Calculated properties

compound  symmetry  functional  surface energy per unit area [J/m²]
CuGaCr<sub>4</sub>Se<sub>8</sub>(210) slab  F-43m  r2SCAN  0.71